Computed values

When anatase iridium dioxide (space group I4₁/amd, #141) is calculated with r2SCAN+D3(BJ), the electronic DOS in a window of about ±0.2 eV centered on the Fermi energy is 0.573 states/eV per atom and the energy difference ΔE vs. the rutile-type polymorph is 332.0 meV per atom. We ran HSE06@PBE on Ca2Ge (space group Pnma) (-1% biaxial strain in the (001) plane) and found that its calculated Eg is 0.80 eV. When ZnCd₃Te₄ (space group P4̄3m, #215) (-3.6% uniaxial strain along [110], other dimensions held) is calculated with r2SCAN+D3(BJ), the calculated lowest direct bandgap is 1.456 eV. When NaNbO₂S (space group P4/mmm, #123) (at 20 GPa) is calculated with optB88-vdW, the hole effective mass (harmonic mean over directions) is 0.208 mₑ.